compound & space group & functional & ΘD (elastic) [K] \\
\hline
GeSc2S4 & Cmme & PET-OMAD-S (machine-learned potential) & 439.1 \\